Calculated properties

When an O atom (bonded to 3 In and 1 Zn; 3.97 Å from the defect) at an O vacancy holding one H (charge +1; as H on metal; the missing O was bonded to 3 In; nearest metals In at 2.0 Å, In at 2.1 Å, In at 2.3 Å, Zn at 2.8 Å and Ga at 3.3 Å) in a-InGaZnO (In:Ga:Zn = 3:1:1) is calculated with HSE06 on r2SCAN geometries (remark: such values missed their lab check; a learned potential made the glass; includes a lasting rearrangement of the glass), the oxygen-17 quadrupolar coupling C_Q is 1.62 MHz. We ran transition-state theory on HSE06-D3(BJ)//r2SCAN+rVV10 on the reaction O-SiH2I* + H2O2 → O-SiHI(OH)* + H2O (oxidant's insertion; following O-H* + SiH2I2 → O-SiH2I* + HI; the grafted Si is bonded to one O of the surface) on α-cristobalite SiO2(101) with 4.9 single silanols per nm² (1.63 nm² cell) (remark: not checked against measurements; a lower path may exist; other bonds change too) and found that its lg(k/s⁻¹) for passage over the barrier from the adsorbed state at 300 °C is 3.6 and its lg(k/s⁻¹) for passage over the barrier from the adsorbed state at 400 °C is 4.8. We ran r2SCAN molecular dynamics on one impact of a neutral 50 eV Ar atom on rearranged amorphous Si3N4 with NH2 and NH groups (incidence at 55° to the normal, projectile path 1.34 Å from H 2.4 Å under the surface top and 1.36 Å from N 3.0 Å under the surface top, 0 K slab, depths from the highest atom of the host, negative above it) (remark: one trajectory, not a mean; a learned potential made the glass) and found that its potential energy change at 151 fs is 18.14 eV, its potential energy change at 191.5 fs is 16.12 eV and its potential energy change at 273.4 fs is 13.10 eV. We ran DFT (r2SCAN) on the complex formed by Si-site Al and Si-site B in 4H-silicon carbide (ground-state configuration in each charge state) (remark: not checked against measurements) and found that its lowest eigenvalue of the elastic dipole tensor in charge state -1, with the Fermi level at the VBM (positive for lattice expansion) is -2.9 eV, its elastic dipole P_mid (intermediate eigenvalue, positive for outward expansion of the crystal), charge -1, EF = VBM is -1.1 eV and its P1 in the -1 charge state for EF = Ev (elastic dipole principal values ordered P1 ≥ P2 ≥ P3, positive for dilatation of the crystal) is 3.5 eV. We ran r2SCAN+rVV10 on the band of the less bonded N-H stretch of hydrogen-bonded NH2 bonded to Al (one mode per cell) at the reacting site after the step N-H* + HfCl4 → N-HfCl3* + HCl on AlN(10-10) slab with a single H adsorbed on every top-layer N and a single NH2 on every top-layer Al (cell area 0.9 nm²) (remark: not checked against measurements; noisy force constants; the product may have lower forms) and found that its infrared intensity I⊥ (per cell, field perpendicular to the surface plane) is 0.1 km/mol. When an O atom (neighbours Ga at 1.85 Å (which has 5 O), Ga at 1.96 Å (5 O), In at 2.08 Å (5 O)) in amorphous In-Ga-O with In:Ga = 2:1 (quenched structure 5, no defects, broadening of 1 eV, energy axis shifted so the ZnO peak matches experiment) is calculated with r2SCAN with half a core hole (remark: such values missed their lab check; a learned potential made the glass), the oxygen K-edge XAS onset (0.25 Mb cross-section threshold) is 532.07 eV, the O K-edge XAS centroid (528–548 eV) is 539.25 eV, the photon energy of the 1st of 4 absorption maxima at the oxygen K edge is 535.1 eV, the position of the 2nd of 4 oxygen K-edge absorption peaks is 540.4 eV, the position of the 3rd of 4 oxygen K-edge X-ray absorption peaks is 542.3 eV and the O K-edge NEXAFS peak position (4th of 4) is 545.4 eV. When the reaction O-Si(SiCl3)Cl2* + H2O → O-Si(SiCl3)Cl(OH)* + HCl (co-reactant's ligand exchange; following O-H* + Si2Cl6 → O-Si(SiCl3)Cl2* + HCl; the grafted Si is bonded to one O and two OH of the surface; SiCl3 = trichlorosilyl) on hydroxylated α-Al2O3 (0001) with a bridging OH density of 15.3 nm⁻² (1.37 nm² supercell) is calculated with r2SCAN+rVV10, the final-state Si–O bond length (new bond) is 1.72 angstrom. When gaseous NbI5 (name: niobium pentaiodide) is calculated with r2SCAN-D4//ωB97X-D3(BJ) (remark: not checked against measurements; this method's vertical and adiabatic electronic energies are in an impossible order, so at least one is poor; probably a little low, as the bonds to iodine come out too short), the negative-ion vertical detachment energy is 3.16 eV. We ran LDA on r2SCAN+rVV10 geometries on a free-standing Hf0.5Zr0.5O2 slab (parent phase: polar orthorhombic Pca21, orientation: (101), cation layers: 8) (polar c axis, alternate Hf and Zr layers, under +1.5% biaxial strain, OH⁻/H⁺ capping, 1 of each per 38 Å² cell, OH⁻ on the positive face and H⁺ on the negative face) (remark: not checked against measurements; the bare film is only metastable) and found that its ΔE per surface charge pair added by H2O uptake, vs. the bare slab (negative if favorable) is -2.845 eV. When an F atom (in ClF2; bonded to Cl, and to Zn of the surface) of reacted ClF3 (split into ClF2 (on O and Zn) and F (on Zn)) on hydroxylated wurtzite ZnO(0001), with 5.6 bridging OH per nm² (coverage 0.92 per nm²) is calculated with HSE06 ΔSCF on r2SCAN+rVV10 geometries (remark: not checked against measurements; the slab has an unscreened polarization field; other products may be lower; less sure, as electrons probably drifted into a level that the hole pulls down), the ΔBE F 1s vs. gaseous ClF3 reference averaged over 3 F atoms bonded to Cl is -5.72 eV. We ran TASK on an S vacancy near the h-BN/monolayer MoS2 interface (d = 1.5 Å from interface 1 into ML MoS2) (remark: one site in one model; one charge is only metastable; includes a wider rearrangement of the stack; a broken-symmetry spin state; the same calculation in HSE06 missed its lab check) and found that its defect level (-1/-2) above the valence band edge of monolayer MoS2 is 2.13 eV. We ran r2SCAN ΔSCF on r2SCAN+rVV10 geometries on an N atom (in C6H18HfN3; bonded to 2 C and Hf) of the adsorbed product of the step Hf(NMe2)4 → Hf(NMe2)3* + NMe2* on β-Ga2O3 (010) surface without adsorbates (adsorbate coverage of 0.73 per nm²) (remark: not checked against measurements; the surface is metastable, as it has a lower form; the product may have lower forms) and found that its N 1s XPS chemical shift vs. N bonded to 2 C and one Hf in gaseous tetrakis(dimethylamido)hafnium is 0.93 eV, its N 1s BE shift due to initial-state effects, relative to N with bonds to 2 C and Hf in Hf(NMe2)4 vapor is 1.78 eV and its N 1s final-state shift referenced to N bonded to 2 C and Hf in gaseous TDMAHf is -0.85 eV. We ran hybrid DFT (HSE06) on the complex formed by Hf-site Zr and a vacant O site in monoclinic hafnium dioxide [#14] (charge +1, spin 1/2, on the O site with 3 Hf at a mean 2.08 Å, about C1 symmetry, nucleus: Hf with 7 O at 2.05 to 2.25 Å, 3.4 Å from the atom with the most spin) and found that its spin density integrated over the atom's Voronoi cell is 0.004 electrons and its d-orbital spin population in the atom's PAW sphere is 0.004 electrons. We ran DFT (PBEsol) on wurtzite-structure ZnO with 12.5% cation-site occupancy by scandium and 6.25% charge-compensating metal-site vacancies (fully relaxed, single Zn39Sc6O48 SQS, single domain) (remark: the same calculation in r2SCAN+rVV10 missed its lab check) and found that its 33 component of the piezoelectric strain tensor d is 19.9 pm/V, its 31 component of the piezoelectric strain tensor d is -7.9 pm/V, its 15 component of the piezoelectric strain tensor d is -10.3 pm/V and its effective d33,f of a film clamped by its substrate, along c is 10.39 pm/V. We ran ωB97M-V//ωB97X-D3(BJ) on the gas-phase dissociative ionization e⁻ + Ga(NMe2)2 → Ga(NMe2) + NMe2⁺ (rearranged) + 2 e⁻ (remark: not checked against measurements) and found that its thermochemical onset at 0 K is 6.71 eV. When the gas-phase protolysis MoCp2Cl2 + HI → MoCpCl2I + CpH is calculated with r2SCAN-D4//ωB97X-D3(BJ) (remark: the same calculation in ωB97M-V missed its lab check on activation energies), the TS enthalpy at 298 K vs. separated reactants (triplet path, step 2 of 2) is 112.3 kJ mol⁻¹. When the Mo-Al compound Mo3Al [#223] (structure type Cr3Si, tensile axis ∥ [100], other σij = 0) is calculated with DFT (r2SCAN) (remark: past the first instability in r2SCAN), the lateral strain normal to both the tensile axis and [010] at 35% elongation is -4.9 %. When a freestanding 0.8-nm-thick (111)-oriented thin film of nickel [#225] (4-atomic-layer-thick film) is calculated with RPBE on rescaled PBEsol geometries (remark: this method missed its lab check on elements' work functions), the work function Φ is 4.85 eV. When an O atom (bonded to 1 In and 2 Ga; to 1 In, 2 Ga and 1 Zn without the defect; 2.57 Å from the defect) at an O vacancy with one H 3.4 Å away (charge -1; as H on metal; the missing O was bonded to 2 Ga and 2 Zn; the metals nearest to the vacant site are Zn at 1.3 Å, Zn at 1.6 Å, Ga at 2.3 Å, In at 2.8 Å and Ga at 3.2 Å) in amorphous phase of InGaZnO4 (3 K/ps quench) is calculated with HSE06 on r2SCAN geometries (remark: such values missed their lab check; a learned potential made the glass; it may ionize in a larger cell; metals trap two of the electrons, and in HSE06 such forms are almost never as stable as charge +1; the sign means little, as η is near 1), the oxygen-17 quadrupolar coupling C_Q is -4.11 MHz. When the removal of one surface atom as ZrF4(g) on clean ZrN(100) surface after uptake of 4.8 F atoms/nm² (0.84 nm² surface cell) is calculated with r2SCAN+rVV10 (remark: not checked against measurements; an upper bound), the energy of removal at the most favourable site found, using surface ligands where any are needed is 5.71 eV. When a Si vacancy near the interface of SiO2 on the polar faces of 4H-SiC (model 3) (5.8 Å into the 4H-SiC from interface 1, the Si face, (0001), of 4H-SiC against SiO2, at a site bonded to 4 C) is calculated with DFT (r2SCAN) (remark: one site in one model; the same calculation in HSE06 missed its lab check), the U_eff (q = -2) is 0.45 eV and the U_eff (q = -3) is 0.47 eV. When an In atom (bonded to 6 O; 2.25 Å from the defect) at an O vacancy (charge +2; the missing O was bonded to 2 In, 1 Ga and 1 Zn; nearest metals In at 2.3 Å, In at 2.3 Å, Ga at 2.3 Å, Zn at 2.4 Å and Ga at 3.6 Å) in a-InGaZnO (In:Ga:Zn = 3:2:1) is calculated with LAK on r2SCAN geometries (remark: such values missed their lab check, which had only other elements; a learned potential made the glass; includes a lasting rearrangement of the glass), the quadrupole coupling constant C_Q of ¹¹⁵In is 110 MHz. When the band of the Hf-O stretch of O bonded to C and Hf (mixed with the O-C stretch of CH3 bonded to O; 2 modes per cell) at the reacting site after the step Si-H* + Hf(OMe)4 → Si-Hf(OMe)3* + MeOH on H–Si(100)(2×1) with one Si–H bond per dimer atom (cell area 1.2 nm²) is calculated with DFT (PBEsol) (remark: the product may have lower forms), the harmonic vibrational frequency (intensity-weighted average) is 496 cm-1. We ran r2SCAN on r2SCAN+rVV10 geometries on a surface Ir atom (bonded to 9 Ir, and to W of the adsorbate; 0.1 Å above the adsorbate-free surface's top heavy atom) beside the adsorbed product of the step WCl5 → WCl4* + Cl* on pristine iridium (111) substrate (adsorbate coverage of 0.98 per nm²) (remark: the product may have lower forms) and found that its Bader charge on Ir in the ground state is -0.29 e and its Bader charge of Ir with the core hole (hole charge included) is -0.43 e. When H out-diffusion at the Mo(110) surface (6 H* per cell, areal density 10.7 nm⁻², weakest-binding H emerging from its minimum-energy site ≤ 2.15 Å deep to its minimum-energy surface site, other H* staying adsorbed) is calculated with RPBE on rescaled rev-vdW-DF2 geometries (remark: not checked against measurements; the saddle leads to a state with another adatom moved), the Ea (overall, without ZPE) is 0.02 eV. When interstitial Pt in Pb2ZrTiO6 [R3m] is calculated with DD-RSH-CAM (remark: a lower state may be missing; a further charge may be stable; a charge may not be stable; this method missed its lab check), the q_max (stable charge states) is 5 e. We ran G0W0@ωB97X-D3(BJ)//ωB97X-D3(BJ) on gaseous Al(vinyl)3 (name: trivinylaluminium) (remark: not checked against measurements) and found that its binding energy of occupied level 8, counted from the highest, with levels of like energy grouped is 15.8 eV, its binding energy of occupied level 9, counted from the highest, with levels of like energy grouped is 18.7 eV and its binding energy of occupied level 10, counted from the highest, with levels of like energy grouped is 23.9 eV. We ran DFT (r2SCAN) on a Zn interstitial in zincblende gallium antimonide (neutral charge state) and found that its separation between the zinc atom and each of its 4 nearest gallium atoms is 2.72 angstrom, its radial force constant kr between Zn and each of its 4 nearest Ga neighbours is 1.6 eV/Å², its separation between the zinc atom and each of its 6 nearest antimony atoms is 3.10 angstrom and its radial force constant kr between Zn and each of its 6 nearest Sb neighbours is 1.0 eV/Å². When a Ga vacancy near the interface of pseudomorphic Al0.5Ga0.5N on GaN(0001) (4.1 Å into the Al0.5Ga0.5N from interface 1, the Ga face, (0001), of GaN against Al0.5Ga0.5N, at a site bonded to 4 N) is calculated with TASK (remark: one site in one model; one charge is only metastable; the defect moves or rebonds away from this site; the same calculation in HSE06 missed its lab check), the +3/0 trap level above the GaN valence band edge is -0.06 eV. When the reaction N2H4(g) → N2H3* + H* (dissociative adsorption; N2H3 goes to the In adatom and H to the N rest atom) at an adatom and the nearest rest atom (bare In and bare N) on clean InN(000-1)-2×2 with In adatoms (1.30 nm² cell) is calculated with r2SCAN+rVV10, the zero-point energy correction to the activation energy from the adsorbed state is -0.15 eV, the ZPE correction to the transition state energy, referenced to the separated reactants is -0.07 eV, the zero-point energy correction to the adsorption energy before reaction is 0.07 eV and the zero-point correction to ΔE_rxn, from the separated reactants to the product is 0.02 eV. We ran hybrid DFT (HSE06) on Ge-site Hf in alpha-quartz germanium oxide (charge +1, spin 1/2, about C1 symmetry, nucleus: O with 2 Ge at 1.71 to 1.75 Å, 2.83 Å from the atom with the most spin) and found that its isotropic ¹⁷O HFCC is 1.58 MHz, its anisotropic ¹⁷O hyperfine coupling constant b (A∥ = a + 2b) is -6.20 MHz, its ¹⁷O NQCC is -7.97 MHz, its asymmetry parameter of the electric-field-gradient (EFG) tensor is 0.56, its spin density integrated over the atom's Voronoi cell is 0.033 electrons and its p contribution to the site's PAW-sphere spin magnetisation is 0.030 electrons. When interstitial H in non-crystalline In-Mg oxide of metal ratio In:Mg = 5:1 is calculated with hybrid DFT (HSE06) (remark: a learned potential made the glass; not checked against measurements; in r2SCAN it would probably ionise first at some sites), the spread (1σ) over sites in the smallest single-hop diffusion barrier of H among the cations, charge state -1 is 0.46 eV.